{"formula": "surface reaction CH3C* + O* ⟶ CH2C* + OH* on the Mo(110) slab", "xc": "RPBE//rev-vdW-DF2", "remark": "not checked against measurements", "Δ_rE for separately adsorbed species [eV]": 1.19}
{"formula": "NH2/NH-terminated amorphous Si3N4 (4.3 NH2/nm², 4.3 NH/nm²)", "case": "reaction Ru(chd)(CO)3 → RuC9H8O3(NH2)* (in which the surface's Si-N bond parts, with what it took from the surface in brackets; Ru(chd)(CO)3 = tricarbonyl(1,3-cyclohexadiene)ruthenium), supercell area of 1.16 nm²", "xc": "ωB97M-V//r2SCAN+rVV10", "remark": "not checked against measurements; its edge-sharing tetrahedra may be unusually reactive; one patch of a glass that a learned potential made; the slab has a lower form", "ΔE, separated reactants → adsorbed products [eV]": -0.59}
{"formula": "amorphous HfO2 with 6.7 OH per nm²", "case": "reaction [C6H5N]H* + Hf(OtBu)4 → [C6H5N]Hf(OtBu)3* + tBuOH (Hf(OtBu)4 = tetrakis(tert-butoxo)hafnium) at a full inhibitor layer of aniline (bound by aniline + OH* → C6H6N* + H2O; 4.2 per nm²), 1.19 nm² cell", "xc": "rev-vdW-DF2//r2SCAN+rVV10", "remark": "not checked against measurements; one patch of a glass that a learned potential made", "overall reaction energy, separated reactants to separated products [eV]": 2.54}
{"formula": "stepped 4H-SiC(0001) surface with bilayer steps, H-terminated except at the reaction site", "case": "reaction SiH2(g) → SiH2* (addition to dangling bonds; the Si atom bridges the two sites) at an atom of a step's edge and a top atom bonded to it (bare C and bare Si), surface supercell of 2.62 nm²", "xc": "HSE06-D3(BJ)//r2SCAN+rVV10", "remark": "not checked against measurements; a structure isn't fully relaxed", "energy change on going from the separated reactants to the product [eV]": -3.68}